Simulation summary

crystal, space group, method, remark, m_e* [mₑ]
K2AlH5, P4/mmm, SCAN, -, 0.50
FrPtH, Cmcm, optB88-vdW, -, 0.38
Cd2HgBeS4, Pmm2, DFT (PBEsol), -, 0.14
Pb4ZnS5, I-4m2, r2SCAN+rVV10, -, 0.58
Pb3Zn3Te4Se2, P1, optB88-vdW, -, 0.24
Rb2CdCl2Br2, I4/mmm, hybrid DFT (HSE06), -, 0.43
BaBi2B2O7, R32, mTASK, -, 0.62
CaSc2Se4, I422, DFT (PBEsol), -, 1.00
ordered Zn0.5Cd0.5O2, P21/c, DFT (PBEsol), doubtful, 1.35
Fr2LuAgBr6, Fm-3m, rVV10, -, 0.25
Mg2HgN2, C2/m, DFT (LDA), -, 0.26
Al5PAsSb3, R3m, DFT (PBEsol), -, 0.12
LaInS3, Pnma, DFT (PBEsol), -, 0.81
Na2CaCl4, Cmmm, BEEF-vdW, -, 0.44
KLaSn2O6, C2/m, r2SCAN+D3(BJ), -, 0.47
ZrSiC2, P63mc, DFT (PBEsol), -, 0.45
LiYPdSi, F-43m, WC, -, 0.47
ScTlGeI6, P312, GLLB-SC, -, 2.40
Cs2K2Na3LiTe4, Fmm2, DFT (r2SCAN), -, 0.26
Al2CS, P-4m2, DFT (LDA), -, 0.27
MgBe3O4, Cm, MS0, -, 0.49
Li4Ge4As3P, R3m, hybrid DFT (HSE06), -, 0.31
CsK4CuO2Se, P4/mmm, DFT (PBEsol), -, 0.64
YTlGeCl6, P312, DFT (r2SCAN), doubtful: two programs disagree under PBEsol, 2.43
Rb2NaGaI4, P2/m, DFT (r2SCAN), -, 0.55
zinc silicon nitride, R3m, DFT (PBEsol), -, 0.22
PbMg2H6, P4/mmm, DFT (r2SCAN), -, 0.40
Sc2Hf2O7, C2/m, SCAN, -, 0.59
KRb3Sr4Bi4, I4mm, DFT (r2SCAN), -, 0.19
Rb2Pt3Te4, Fmmm, mTASK, -, 0.72
Zr2Sn3S10, P-3m1, r2SCAN+D3(BJ), -, 0.64
Li4HfS4, I-42m, OFR2, -, 0.71